- MgPb2TeO6 [Fm-3m]: AM05 average electron effective mass 0.47 m_e
- orthorhombic GeTeO4 [Cmmm]: DFT-PBEsol mh* (harmonic average over directions) 0.548 m_e
- rhombohedral Ni2PdPt [R3m]: PET-OMat-S (machine-learned potential) lowest optical-branch frequency at the BZ center (negative for an imaginary mode) 67.70 cm^-1
- orthorhombic AlGaMgO4 [Imma]: AM05 mh* (harmonic average over directions) 1.633 m_e